With r2SCAN0, we obtain for beta-beryllium iodide a calculated band gap of 6.1 eV.